Simulation summary

1. Al8Fe4Sr (No. 139): r2SCAN + spin-orbit coupling orbital moments (spins along c, Sr) -0.004 μB, orbital moments (spins along c, Fe) 0.065 μB, orbital moments (spins along a, Fe) 0.054 μB
2. Al2CrCuIr2Zr2 (No. 115): r2SCAN + spin-orbit coupling orbital moments (spins along c, Zr) -0.018 μB, orbital moments (spins along c, Cr) 0.024 μB, orbital moments (spins along c, Al) -0.002 μB, orbital moments (spins along a, Zr) -0.022 μB, orbital moments (spins along a, Cr) 0.007 μB
3. Br6Cu2Tc (No. 148): r2SCAN + spin-orbit coupling orbital moments (spins along [1 0.55 −0.60], Cu) 0.004 μB, orbital moments (spins along [1 0.55 −0.60], Tc) 0.034 μB, orbital moments (spins along [1 0.55 −0.60], Br) 0.003 μB, orbital moments (spins along [0.06 1 0.02], Cu) 0.002 μB, orbital moments (spins along [0.06 1 0.02], Tc) 0.048 μB, orbital moments (spins along [0.06 1 0.02], Br) 0.002 μB
4. Ir3Ni2Rh (No. 15): r2SCAN + spin-orbit coupling orbital moments (spins along b, Ni) 0.014 μB, orbital moments (spins along b, Rh) 0.013 μB, orbital moments (spins along [0.02 0 1], Ni) 0.010 μB, orbital moments (spins along [0.02 0 1], Rh) 0.015 μB
5. CrSe4Ti (No. 10): r2SCAN + spin-orbit coupling orbital moments (spins along [302], Cr) 0.000 μB, orbital moments (spins along [302], Ti) 0.001 μB, orbital moments (spins along b, Cr) -0.004 μB, orbital moments (spins along b, Ti) 0.003 μB
6. AlMn2Si (No. 139): r2SCAN + spin-orbit coupling orbital moments (spins along c, Mn) 0.017 μB, orbital moments (spins along a, Mn) 0.013 μB
7. Ti3FeCo2 (P-3m1): r2SCAN + spin-orbit coupling orbital moments (spins along c, Fe) 0.021 μB, orbital moments (spins along a, Fe) 0.021 μB
8. CaFMgMnO4 (No. 15): r2SCAN + spin-orbit coupling orbital moments (spins along [1 0 −0.44], Mn) -0.020 μB